Calculated properties

Calculations on the reaction GaCl3(g) → GaCl2* + Cl* (dissociative adsorption; GaCl2 goes to the Al atom and Cl to the N atom) at two bonded surface atoms (bare Al and bare N) on clean AlN(11-20) (1.07 nm² cell) with RPBE//r²SCAN+rVV10 (remark: r2SCAN+rVV10 missed its lab check on barriers; other bonds change too) yield an activation barrier for the reverse reaction of 0.49 eV.

With HSE, we obtain for a threefold-coordinated In atom (two P neighbors, one O neighbor, one dangling bond) near the Al2O3/In-terminated InP(001) interface (0.4 Å into the InP from interface 2, the lower cation-terminated (001) face of InP against Al2O3, total charge +1, reaction: In-H + H in a bond of the channel → bare In + H2) (remark: one path at one site in one model; the atom ends bonded to another, not bare; the bonds that change differ from those named; not checked against measurements) a reverse reaction barrier of 1.49 eV.

Calculations on the etch step (*O)SiF3 + HF(g) → *OH + SiF4(g) (HF breaking the last Si-O back bond, with a neighbouring group of the surface as the proton's relay; once the site has reacted with 2 HF) on α-quartz SiO2(10-10) with 7.6 vicinal silanols per 100 Å² (lateral cell size: 1.31 nm²) with r²SCAN+rVV10 (remark: this method missed its lab check on barriers; a higher saddle may lie on the way; other bonds change too; the saddle covers only a later part of the step; the saddle covers only part of the step) yield an energy barrier for the back reaction from the adsorbed product complex of 0.34 eV.

Calculations on the etch step *GaCl + *N + HF(g) + H2O(g) → *GaCl-F + *N-H + H2O(g), where F is shared with Ga and Ga (HF splitting its H-F bond over GaCl and N, with H2O as the proton's relay) on GaN(0001) with 3 Cl per 4 outermost Ga atoms (initial d(N–Ga) = 1.93, 1.94, 1.95, 1.98 Å at one N site, 1.05 nm² supercell) with r²SCAN+rVV10 (remark: not checked against measurements; a higher saddle may lie on the way; other bonds change too; the polar slab has an unscreened field; the product isn't quite the equation's; the saddle covers only a later part of the step; the saddle covers only part of the step) yield an energy barrier of the back reaction from the adsorbed products of 0.90 eV.